DFT results

* amorphous SiO2 with 4.1 OH per nm², C atom (in C7H9O2Si; bonded to 2 C and Si) of the adsorbed product of the step O-SiPh(OMe)2* + H2O → O-SiPh(OH)(OMe)* + MeOH (earlier: SiPh(OMe)3 binds at O-H and loses OMe as MeOH), coverage 0.69 per nm²: HSE06 ΔSCF on r2SCAN+rVV10 geometries (remark: its lab check passed, but had no case like this; one small patch, and a learned potential made the glass; the surface is metastable, as it has a lower form; the product may have lower forms) C 1s BE (vs. E_vac of the adsorbate-free surface, one-point calibration to experiment) 289.67 eV
* bare (110)-oriented molybdenum surface, C atom (in C6H5S; bonded to H and 2 C, and to Mo of the surface; C-C 1.43 to 1.46 Å, C-surface Mo 2.23 Å; one of 2 alike) of reacted PhSH (split into C6H5S (on Mo) and H (on Mo)), areal coverage of 0.89 per square nanometer: PBEsol ΔSCF on r2SCAN+rVV10 geometries (remark: its lab check passed, but had no case like this; other products may be lower) binding energy E_b of the carbon 1s level with respect to the Fermi energy after calibration to one experimental line 284.13 eV